crystal & symmetry & functional & R at λ = 450 nm [%] & R at λ = 550 nm [%] & R at λ = 633 nm [%] & R at λ = 650 nm [%] \\
\hline
monoclinic Mo5 W2 & No. 12 & r²SCAN & 60 & 58 & 58 & 58 \\
tetragonal Ga2 Pd9 Y1 & No. 123 & r²SCAN & 62 & 56 & 55 & 56 \\
monoclinic Pt1 Ru1 Ti1 & No. 8 & r²SCAN & 62 & 62 & 60 & 60 \\
tetragonal Au1 P2 Sc1 & No. 129 & r²SCAN & 47 & 55 & 53 & 53 \\
tetragonal Ga2 Ti1 & No. 141 & r²SCAN & 49 & 51 & 53 & 53 \\
hexagonal Al1 Hf4 N2 Sn1 & No. 187 & r²SCAN & 54 & 49 & 50 & 51 \\
trigonal As1 P1 Sb2 Ti4 & No. 164 & r²SCAN & 48 & 47 & 45 & 46 \\
HfTiMoRh & P4mm & r²SCAN & 52 & 56 & 58 & 58 \\
orthorhombic Nb5 Ta1 & No. 65 & r²SCAN & 55 & 51 & 51 & 53 \\
orthorhombic Ga3 Nb2 & No. 43 & r²SCAN & 46 & 48 & 49 & 49 \\
tetragonal Al3 Fe1 Si2 & No. 108 & r²SCAN & 55 & 54 & 57 & 56 \\
monoclinic Al1 Ni2 Sc2 & No. 15 & r²SCAN & 52 & 52 & 55 & 56 \\